We ran DFT (PBE) on Ge2BiSbTe5 (#8) (+1% biaxial strain in the (010) plane) and found that its E_strain is 1.052 meV atom⁻¹ and its half-trace of the in-plane stress tensor (compression negative) is 0.501 GPa.

When TiNbN2 (#12) (-1% biaxial strain in the (001) plane) is calculated with MACE-MPA-0 (machine-learned potential), the E_strain is 2.844 meV atom⁻¹ and the half-trace of the in-plane stress tensor (compression negative) is -4.524 GPa.

We ran DFT (PBE) on α-quartz germania (#154) (+2.4% biaxial strain in the (0001) plane, other dimensions held) and found that its E_strain is 3.195 meV atom⁻¹ and its half-trace of the in-plane stress tensor (compression negative) is 1.766 GPa.

When RbAgO (#139) (-1.5% biaxial strain in the (100) plane) is calculated with WC, the E_strain is 1.820 meV atom⁻¹ and the half-trace of the in-plane stress tensor (compression negative) is -0.842 GPa.

When Hf3NbO8 (Pmm2) (-2.25% uniaxial strain along [001]) is calculated with DFT (PBE), the E_strain is 4.957 meV atom⁻¹ and the uniaxial stress (tension positive) is -6.226 GPa.

We ran r²SCAN+D3(BJ) on SrCaTi2O6 (I-42m) (+4.5% shear strain between [100] and [001]) and found that its E_strain is 6.624 meV atom⁻¹ and its shear component of the stress tensor is 4.896 GPa.

When Ba3HfTi2O9 (#25) (+1.6% uniaxial strain along [010]) is calculated with SevenNet-0 (machine-learned potential), the E_strain is 2.262 meV atom⁻¹ and the uniaxial stress (tension positive) is 3.201 GPa.

When Cs2RbF3 (I4/mmm) (+2.4% biaxial strain in the (110) plane) is calculated with DFT (PBE), the E_strain is 3.757 meV atom⁻¹ and the half-trace of the in-plane stress tensor (compression negative) is 0.860 GPa.

We ran DFT (PBE) on cubic antiperovskite Sr3SnO (-2% uniaxial strain along [110]) and found that its E_strain is 3.077 meV atom⁻¹ and its uniaxial stress (tension positive) is -1.786 GPa.

When TaNbAsP (#44) (-1.2% biaxial strain in the (010) plane) is calculated with SevenNet-0 (machine-learned potential), the E_strain is 2.472 meV atom⁻¹ and the half-trace of the in-plane stress tensor (compression negative) is -1.980 GPa.

When TiAlNb5Ru7 (Amm2) (+3% uniaxial strain along [010], other dimensions held) is calculated with DFT (PBE), the E_strain is 14.25 meV atom⁻¹ and the uniaxial stress (tension positive) is 9.255 GPa.

When a sheet of WMoS4 (-0.75% uniaxial strain along a shortest lattice vector) is calculated with GFN1-xTB (tight binding), the E_strain is 0.516 meV atom⁻¹ and the uniaxial membrane stress (negative in compression) is -0.749 N/m.